Computed values

formula & symmetry & case & functional & result & measured \\
\hline
Hf$_2$Ti$_2$N$_3$ & C2/m, no. 12 & - & r²SCAN & crystal density 9.78 g/cm³; energy relative to the most stable decomposition products 0 meV/atom; cohesive energy per atom 6.95 eV/atom; total DOS at the Fermi energy 0.42 per eV per atom & - \\
Ti$_5$ON$_4$ & Immm, no. 71 & - & r²SCAN & crystal density 5.43 g/cm³; energy relative to the most stable decomposition products 35 meV/atom; cohesive energy per atom 6.61 eV/atom; total DOS at the Fermi energy 0.50 per eV per atom & - \\
Y$_2$AlS & Cmcm, no. 63 & - & r²SCAN & crystal density 4.26 g/cm³; energy relative to the most stable decomposition products 2 meV/atom; cohesive energy per atom 5.08 eV/atom; total DOS at the Fermi energy 0.51 per eV per atom & - \\
Bi3FeO7 & P21 & - & r²SCAN & crystal density 8.64 g/cm³; cohesive energy per atom 4.07 eV/atom & - \\
Ag$_2$InGaSe$_4$ & I$\bar{4}$2m, no. 121 & - & r²SCAN & crystal density 5.64 g/cm³; energy relative to the most stable decomposition products 21 meV/atom; cohesive energy per atom 3.15 eV/atom & - \\
SrZr$_3$N$_4$ & R$\bar{3}$m, no. 166 & - & r²SCAN & crystal density 6.55 g/cm³; energy relative to the most stable decomposition products 8 meV/atom; cohesive energy per atom 6.51 eV/atom; total DOS at the Fermi energy 0.21 per eV per atom & - \\
NdMo$_6$Te$_4$Se$_4$ & R3, no. 146 & no spin & r²SCAN+rVV10 & crystal density 7.43 g/cm³; total DOS at the Fermi energy 0.606 per eV per atom & - \\
CoPtF$_6$ & R$\bar{3}$, no. 148 & - & r²SCAN & crystal density 6.23 g/cm³; energy relative to the most stable decomposition products -89 meV/atom; cohesive energy per atom 3.80 eV/atom & density = 6.09 g/cm³ (LiSbF6 type, powder) \\
Zr3Si2 & P4/mbm & - & r²SCAN & crystal density 5.85 g/cm³; energy relative to the most stable decomposition products -27 meV/atom; cohesive energy per atom 6.21 eV/atom; total DOS at the Fermi energy 0.76 per eV per atom & density = 5.86 g/cm³ (D5_a tetragonal) \\
Sr$_2$Pd$_4$As$_3$ & I$\bar{4}$m2, no. 119 & - & r²SCAN & crystal density 7.32 g/cm³; energy relative to the most stable decomposition products -7 meV/atom; cohesive energy per atom 4.07 eV/atom; total DOS at the Fermi energy 0.37 per eV per atom & - \\
orthorhombic Ru$_2$Ge$_3$ & - & - & r²SCAN & crystal density 9.19 g/cm³; energy relative to the most stable decomposition products -85 meV/atom; cohesive energy per atom 5.17 eV/atom & density = 9.23 g/cm³ (orthorhombic Ru2Ge3 type, X-ray density) \\
KCdGeAs2 & P-1 & - & r²SCAN & crystal density 4.64 g/cm³; energy relative to the most stable decomposition products -20 meV/atom; cohesive energy per atom 2.71 eV/atom & - \\
Ca$_2$Rh$_3$In & R$\bar{3}$m, no. 166 & - & r²SCAN & crystal density 7.29 g/cm³; energy relative to the most stable decomposition products 9 meV/atom; cohesive energy per atom 4.34 eV/atom; total DOS at the Fermi energy 0.52 per eV per atom & - \\
Ti$_3$Co$_5$ & Im$\bar{3}$m, no. 229 & - & r²SCAN & crystal density 7.22 g/cm³; energy relative to the most stable decomposition products 64 meV/atom; cohesive energy per atom 4.95 eV/atom; total DOS at the Fermi energy 0.65 per eV per atom & - \\
GaTiTaO$_6$ & Pna2$_1$, no. 33 & - & r²SCAN & crystal density 6.93 g/cm³; energy relative to the most stable decomposition products 4 meV/atom; cohesive energy per atom 6.51 eV/atom & - \\
cubic Laves phase ZrCo$_2$ & - & - & r²SCAN & crystal density 8.29 g/cm³; energy relative to the most stable decomposition products 35 meV/atom; cohesive energy per atom 5.24 eV/atom; total DOS at the Fermi energy 0.62 per eV per atom & density = 8.46 g/cm³ \\
lead sulfide (PbS) & Pnma, no. 62 & - & r²SCAN+rVV10 & crystal density 7.58 g/cm³; energy relative to the most stable decomposition products 14 meV/atom; cohesive energy per atom 3.75 eV/atom & PbS (Fm-3m): cohesive energy = 574.2 kJ/mol, or 2.976 eV per atom (298 K); PbS (rock salt, Fm-3m): density = 7.6 g/cm³ (300 K) \\
K3SnTe3 & P21/c & - & r²SCAN+rVV10 & crystal density 3.71 g/cm³; energy relative to the most stable decomposition products -57 meV/atom; cohesive energy per atom 2.95 eV/atom & K3SnTe3 (monoclinic): density = 3.66 g/cm³ (X-ray density) \\
Ba$_2$CuGeSi$_2$ & Imm2, no. 44 & - & r²SCAN+rVV10 & crystal density 5.10 g/cm³; energy relative to the most stable decomposition products 48 meV/atom; cohesive energy per atom 4.21 eV/atom; total DOS at the Fermi energy 0.51 per eV per atom & - \\
η-Hf$_3$N$_2$ & - & - & r²SCAN & crystal density 13.50 g/cm³; energy relative to the most stable decomposition products -28 meV/atom; cohesive energy per atom 7.34 eV/atom; total DOS at the Fermi energy 0.25 per eV per atom & - \\
NiRh2Se4 & C2/m & - & r²SCAN+rVV10 & crystal density 7.64 g/cm³; energy relative to the most stable decomposition products 45 meV/atom; cohesive energy per atom 4.35 eV/atom; total DOS at the Fermi energy 0.37 per eV per atom & - \\
NaRa3Ti5Ta3O21 & Cmc21 & - & r²SCAN & crystal density 7.01 g/cm³; energy relative to the most stable decomposition products 19 meV/atom; cohesive energy per atom 6.65 eV/atom & - \\
lithium hexafluoroferrate (Li$_3$FeF$_6$) & R$\bar{3}$, no. 148 & - & r²SCAN & crystal density 3.06 g/cm³; energy relative to the most stable decomposition products 17 meV/atom; cohesive energy per atom 4.41 eV/atom & - \\
Be$_2$SeS & P$\bar{4}$m2, no. 115 & - & r²SCAN & crystal density 3.40 g/cm³; energy relative to the most stable decomposition products 16 meV/atom; cohesive energy per atom 4.33 eV/atom & - \\
MgMnZr$_2$O$_6$ & R3, no. 146 & - & r²SCAN & crystal density 5.02 g/cm³; energy relative to the most stable decomposition products 50 meV/atom; cohesive energy per atom 6.51 eV/atom & - \\
HgBeS$_2$ & I$\bar{4}$2d, no. 122 & - & r²SCAN+rVV10 & crystal density 5.99 g/cm³; energy relative to the most stable decomposition products 41 meV/atom; cohesive energy per atom 3.39 eV/atom & - \\
Th$_4$Ge$_3$S & I4/mmm, no. 139 & - & r²SCAN+rVV10 & crystal density 9.07 g/cm³; energy relative to the most stable decomposition products -4 meV/atom; cohesive energy per atom 6.28 eV/atom; total DOS at the Fermi energy 0.42 per eV per atom & - \\
TbMg & Fd$\bar{3}$m, no. 227 & - & r²SCAN & crystal density 5.50 g/cm³; total DOS at the Fermi energy 0.93 per eV per atom & - \\
CuHg$_2$GaS$_4$ & I$\bar{4}$2m, no. 121 & - & r²SCAN & crystal density 6.24 g/cm³; energy relative to the most stable decomposition products 33 meV/atom; cohesive energy per atom 2.88 eV/atom & - \\
magnesium metaborate (MgB$_2$O$_4$) & Pbcn, no. 60 & - & r²SCAN & crystal density 2.69 g/cm³; energy relative to the most stable decomposition products 67 meV/atom; cohesive energy per atom 6.30 eV/atom & - \\
orthorhombic InS & Pnnm & - & r²SCAN+rVV10 & crystal density 5.15 g/cm³; energy relative to the most stable decomposition products -35 meV/atom; cohesive energy per atom 3.57 eV/atom & density = 5.2 g/cm³ (orthorhombic, 298 K) \\
Zr$_3$ZnO & Cmcm, no. 63 & - & r²SCAN & crystal density 6.96 g/cm³; energy relative to the most stable decomposition products -12 meV/atom; cohesive energy per atom 5.61 eV/atom; total DOS at the Fermi energy 0.63 per eV per atom & - \\